DFT results

Calculations on Zn substituting for Al at the Σ5 (310)[001] symmetric tilt grain boundary in L12 Al3Sc (1.89 solute atoms per nm²) with r2SCAN yield a shortest Zn–Al interatomic distance of 2.61 Å, a shortest Zn–Sc interatomic distance of 3.00 Å and an extra boundary-normal displacement of the grains compared with the clean boundary (positive = expansion) of -0.04 Å.